Calculated properties

[SevenNet-l3i5 (machine-learned potential)] Ta4Zr2C3 (P31m) (remark: doubtful: the cell is unstable against strain in DFT): elastic constant C44 = 64.32 GPa, Poisson's ratio (Hill average) = 0.320, longitudinal speed of sound in a polycrystal = 5.206 km/s, transverse speed of sound in a polycrystal = 2.676 km/s, elastic Debye temperature = 361.3 K